Task: estimate the DFT-r2SCAN result for ordered In0.2Ga0.4Al0.4 (P4/mbm, No. 127).
Answer: width of hyperbolic range 0.00 eV and mean interband ε2 from 800 to 2500 nm 94

Q: What does DFT-HSE06 give for the strontium platinum oxide Sr2PtO3 (Immm, No. 71)?
A: The calculated least direct gap is 2.55 eV, the calculated band gap with spin-orbit coupling is 1.99 eV and the calculated least direct gap with spin-orbit coupling is 2.26 eV.